DFT results

compound, space group, case, method, result
Zr₃Co₄Ge₄, Immm, biaxially strained by -2.4% in the (001) plane, r2SCAN+rVV10, volume 14.2 Å3/atom
orthorhombic beryllium silicon nitride, -, biaxially strained by +1.6% in the (001) plane, GW (G0W0@r2SCAN), calculated VBM–CBM gap 7.03 eV